Computed values

As2CoLaRu in I-4m2, on the lattice of SrRuCoAs2 | HSE12+SOC | density of electronic states g(E) within roughly 0.2 eV on either side of the Fermi level: 0.270 states/eV per atom
Cs2NaWF6 in Fm-3m | GGA-PBEsol | density of electronic states g(E) within roughly 0.2 eV on either side of the Fermi level: 1.608 states/eV per atom | c11: 66.97 GPa | c12: 27.30 GPa | c44: 0.23 GPa
CMoNZr2 in C2 | HSE | density of electronic states g(E) within roughly 0.2 eV on either side of the Fermi level: 0.238 states/eV per atom
VWAl in Cmcm | optB88-vdW | density of electronic states g(E) within roughly 0.2 eV on either side of the Fermi level: 0.469 states/eV per atom
AlCuV in I4mm | GGA-PBEsol | density of electronic states g(E) within roughly 0.2 eV on either side of the Fermi level: 0.541 states/eV per atom | mean Fermi speed: 3.301 10⁵ m/s | Hill shear modulus: 74.30 GPa | VRH-averaged elastic modulus E: 192.8 GPa | c11: 259.5 GPa | c12: 80.86 GPa
V3PtB4 in Pmmm | r2SCAN+SOC | density of electronic states g(E) within roughly 0.2 eV on either side of the Fermi level: 0.717 states/eV per atom
CuTi in Pmma | rMS-RPBEl | density of electronic states g(E) within roughly 0.2 eV on either side of the Fermi level: 0.791 states/eV per atom | mean Fermi speed: 2.771 10⁵ m/s | spin polarization P close to the Fermi level: 15.72 % | max. atomic spin moment m_s: 0.639 Bohr magnetons
NiAs-type scandium monotelluride, +2% biaxial strain in the (11-20) plane | OFR2 | density of electronic states g(E) within roughly 0.2 eV on either side of the Fermi level: 0.824 states/eV per atom | mean Fermi speed: 3.001 10⁵ m/s | strain energy per atom: 7.320 meV atom⁻¹ | average in-plane stress (tensile positive): 2.420 GPa
KSe8 in I4/mmm | r2SCAN+D4 | density of electronic states g(E) within roughly 0.2 eV on either side of the Fermi level: 0.477 states/eV per atom
ScCu2Sn3 in P6/mmm | MS-B86bl | density of electronic states g(E) within roughly 0.2 eV on either side of the Fermi level: 0.611 states/eV per atom
MoNiO3 in R-3 | HSE (remark: doubtful: the run may have ended in a false, metastable or unconverged electronic or spin state) | density of electronic states g(E) within roughly 0.2 eV on either side of the Fermi level: 0.217 states/eV per atom | spin polarization P close to the Fermi level: 94.60 % | max. atomic spin moment m_s: 1.651 Bohr magnetons
MoNi6Zn in P4/mmm | r²SCAN (remark: doubtful: the average over energy may be far from the value at the Fermi level itself, and can even change the other way) | density of electronic states g(E) within roughly 0.2 eV on either side of the Fermi level: 0.382 states/eV per atom